According to r2SCAN, interstitial fluorine (F_i) in Al1 Ru1 (Pm-3m, #221) (lowest-energy site, F coordinated by 2 Al and 2 Ru) has a d_min(F-Al) of 1.91 angstrom, a d_min(F-Ru) of 2.13 angstrom and a distance from F to the nearest ideal Ru lattice site of 1.59 angstrom.

At the r2SCAN level, Cu on one Al site paired with F displaced from the center of a second, vacant Al site in Al (Fm-3m, #225) (separated by 3.36 Å, their lattice sites by 4.88 Å, 2 host atoms adjacent to both, 3 Al around F, 108-site supercell) shows a d_min(F-Al) of 1.94 angstrom and an off-centre shift of fluorine relative to its lattice site of 1.54 angstrom.

At the r2SCAN level, one F atom captured by the Al monovacancy in Al2 Cu1 (I4/mcm, #140) (nearest neighbors of F: 2 Al) shows a d_min(F-Al) of 1.83 angstrom, a shortest distance from F to the ideal lattice position of a remaining Al atom of 1.56 angstrom and an off-centre distance of F from the nearest Al vacancy site of 2.0 angstrom.